DFT results

Formula  Space group  System  Method  Remark  Defect formation energy [eV]
Sn2Pt4YCa  No. 187  neutral vacancy on the Pt sublattice (next to 1 Ca, 4 Pt, 3 Sn and 3 Y), 32-atom cell, from the pure elements  mBEEF  doubtful: it includes the strain energy of another functional's geometry  1.5
ScSb3Se6  No. 1  neutral vacancy on the Se sublattice (site 2 of 6), 30-atom cell, from the pure elements  SCAN+rVV10  doubtful: it includes the strain energy of another functional's geometry  2.0
Y2CrPt3Si4  P-4m2  neutral Pt-on-Si antisite (site 1 of 3), 30-atom cell, from the pure elements  DFT-r2SCAN  -  0.9
AlGa3P2As2  No. 35  neutral Al-on-As antisite, 32-atom cell, from the pure elements  DFT-PBEsol  -  3.0
Fe12Sc  No. 71  neutral vacancy on the Fe sublattice (site 1 of 3), 26-atom cell, Fe-rich  DFT-PBEsol  doubtful: it relaxed to a cell whose proportions differ from the given one's by over 8%  1.9
Zr2Ge3SiN8  No. 44  neutral vacancy on the N sublattice (next to 3 Ge), 28-atom cell, from the pure elements  DFT-HSE06  doubtful: it includes the strain energy of another functional's geometry  1.5
K2PbZrSe4  P2/m  neutral K-on-Zr antisite, 32-atom cell, from the pure elements  DFT-r2SCAN  -  3.6
ZnCd3STe3  No. 38  neutral vacancy on the Te sublattice (next to 4 Cd), 32-atom cell, from the pure elements  BLYP  doubtful: it includes the strain energy of another functional's geometry  0.8
Al7P2As5  No. 119  neutral Al-on-As antisite (site 2 of 3), 70-atom cell, from the pure elements  DFT-r2SCAN  -  4.2
Al3Ga3In2N8  No. 8  neutral Al-on-Ga antisite (site 2 of 3), 32-atom cell, from the pure elements  DFT (LDA)  doubtful: it includes the strain energy of another functional's geometry  -1.8
La6Sb3As2Te  No. 12  neutral vacancy on the La sublattice (next to 3 As and 3 Sb), 36-atom cell, from the pure elements  DFT (LDA)  doubtful: it includes the strain energy of another functional's geometry  5.3
CdHg2SeTe2  I-4m2  neutral Hg-on-Te antisite, 30-atom cell, from the pure elements  DFT-PBEsol  -  1.6
V4ZrHf  No. 216  neutral Hf-on-vanadium antisite, 24-atom cell, from the pure elements  DFT-PBEsol  -  0.7
GaPd2Sr  No. 166  neutral vacancy on the Sr sublattice (16-fold site), 48-atom cell, from the pure elements  r2SCAN+D3(BJ)-ATM  -  1.8
Ga3In4Sb7  No. 146  neutral vacancy on the Sb sublattice (site 1 of 3), 28-atom cell, from the pure elements  DFT (LDA)  doubtful: it includes the strain energy of another functional's geometry  2.8
B3N2As  No. 156  neutral vacancy on the As sublattice (site 1 of 2), 48-atom cell, from the pure elements  DFT-HSE06  doubtful: it includes the strain energy of another functional's geometry  -0.2